Li/Ga co-doped zinc-blende ZnO (4.17% Li and 4.17% Ga, as fractions of cation sites), 0 GPa, Zn44Li2Ga2O48 quasirandom supercell, single configuration by r²SCAN+rVV10 (remark: not checked against measurements) → energy relative to the wurtzite phase 25.2 meV per formula unit
polar orthorhombic (Pca21) HfO2 with Al on 6.25% of the cation sites, Ti on 3.12% of the cation sites and compensating vacancies on 1.56% of the O sites, stress-free, one quasi-random Hf29Al2TiO63 cell, single domain, axis 1 the long one and 3 along the polarization as counted from fluorite by r²SCAN+rVV10 (remark: not checked against measurements) → elastic constant C11 323 GPa, elastic constant C22 400 GPa, elastic constant C33 407 GPa, elastic constant C23 134 GPa, elastic constant C13 99 GPa, elastic constant C12 132 GPa
NH(a) → H(a) + N(a) on the Ru(0001) surface with a preadsorbed NH layer of areal density 5.9 nm⁻², 1.02 nm² surface supercell by harmonic transition-state theory on optB88-vdW//rev-vdW-DF2 (remark: the same calculation in rev-vdW-DF2 missed its lab check on clean surfaces' barriers) → log10 of the forward rate constant in s⁻¹ (200 °C) 1.2, log10 of the forward rate constant in s⁻¹ (300 °C) 3.3, log10 of the forward rate constant in s⁻¹ (400 °C) 4.8, log10 of the backward rate constant in s⁻¹ (300 °C, per site at unit coverages) 1.8
product complex of the gas-phase reaction Hf(N(CH3)2)4 + Si(OH)(NH2)3 → Hf(OSi(NH2)3)(N(CH3)2)3 + HN(CH3)2, singlet; second reactant: a molecular model of a silanol on nitride; surface modeled: silicon nitride by ωB97X-D3(BJ) → entropy at 298 K and 1 bar relative to the separated reactants -234.8 J/(mol K), Hf-Si distance (additional bond between the two reactants) 2.92 Å, Hf-Si Mayer bond order (additional bond between the two reactants) 0.12, Hf-N distance (additional bond between the two reactants) 2.49 Å, Hf-N Mayer bond order (additional bond between the two reactants) 0.40, total Hirshfeld charge on the first reactant's atoms 0.05 e
perovskite cell of 4 SrTiO3 units with 3 of its strontium atoms replaced by barium, lowest arrangement found, (110) film at -2% biaxial strain, space group Pmm2 by DD-PBE0 on r²SCAN+rVV10 geometries (remark: not checked against measurements; for one orientation of the dopants) → theoretical band gap 3.46 eV
aqueous cleavage of the Si-N bond of Si(OH)2-NH in the ring Si(OH)2NH(SiH2NH)3 (a cluster model of silicon nitride) by water, model with 3 extra explicit waters, reacting associatively in pure water by LC-ωPBE-D3(BJ)/SMD//B3LYP-D4 (remark: this method missed its lab check; the change with temperature is unreliable; a lower path may exist; ωB97M-V's Si-N barriers are far below those from measured etch rates) → log10 of the Eyring rate per bond in s⁻¹ (80 °C, in pure water) -1.1, log10 of the Eyring rate per bond in s⁻¹ (160 °C, in pure water) -0.6
4H-SiC, (Si_C + N_i) complex, 4H polytype, charge +1, on the C site with 4 Si at 1.88 to 1.90 Å, atom: N with 3 Si at 1.68 to 1.69 Å, part of the defect by PBEsol ΔSCF on r²SCAN geometries (remark: such values missed their lab check) → core-level N 1s binding-energy shift (relative to N on C's site at charge +1) -2.32 eV
Pca2_1 HfO2 (101) slab in vacuum (8 cation layers), P ∥ c, 1 × (O → NH) per face, 36 Å² cell by one-shot HSE06 on r²SCAN+rVV10 orbitals and geometries (remark: not checked against measurements; it may have no barrier to the lower form; sensitive to the arrangement of H; only metastable) → change in ionisation energy from the bare film (from the bulk band edge, mean of both faces) -0.50 eV
0.781 at.% Al-substituted Ge (Fd-3m, impurity density 3.4×10²⁰ cm⁻³), neutral dopants in a periodic supercell, undoped r2SCAN lattice parameters, without SOC, CBM taken at L by TASK on r²SCAN geometries (remark: the same calculation in HSE06 missed its lab check; the band edge that is followed isn't the host's outermost in this method) → theoretical change in the band gap on doping (between the host-like band edges) -0.014 eV
cubic Rh (Fm-3m), free-standing (100) nanofilm (thickness 0.95 nm), number of atomic layers N = 5 by PBEsol on rescaled r²SCAN geometries → density of states at the Fermi level 1.37 states/(eV atom)
Bi-doped 3C-SiC (F-43m, 7.6×10²⁰ cm⁻³, 1.56% of C sites substituted), non-SOC calculation, ordered array of neutral impurities, host at its undoped r2SCAN lattice constants by LAK on r²SCAN geometries (remark: the same calculation in HSE06 missed its lab check) → optical effective mass (undoped host with as many electrons in rigid bands) 0.352 m_e, unscreened plasma energy (undoped host with as many electrons in rigid bands) 1.72 eV
glassy In2O3, O atom (bonded to 4 In; 2.87 Å from the defect) at interstitial H (charge +1; as a hydroxyl; nearest metals In at 2.6 Å, In at 2.6 Å, In at 2.8 Å, In at 2.8 Å and In at 3.5 Å) by r2SCAN meta-GGA (remark: not checked against measurements; a learned potential made the glass; without the cell's charged background, about 0.2 eV higher per unit of positive charge; with the core hole its sign may differ) → initial-state O 1s binding-energy shift (relative to its element's mean in the defect-free film) 0.00 eV, initial-state O 1s binding-energy shift (relative to the same atom without the defect) 0.03 eV